GaY2Zn (P4/mmm) was studied in PBEsol, where its ρ(300 K) equals 37 μΩ cm.